Calculated properties

* Si vacancy near the pseudomorphic Si0.75Ge0.25/Si(001) interface, 4.8 Å into the Si from interface 1, at a site bonded to 4 Si: HISS (remark: one site in one model; the same calculation in HSE06 missed its lab check) effective correlation energy U for defect charge q = +1 0.29 eV, effective correlation energy U for defect charge q = 0 0.42 eV, effective correlation energy U for defect charge q = -1 0.32 eV